Calculated properties

With PET-OMat-S (machine-learned potential), we obtain for CaRhSn2 (P2_1/m, #11) a mean atomic volume of 23 Å³/atom.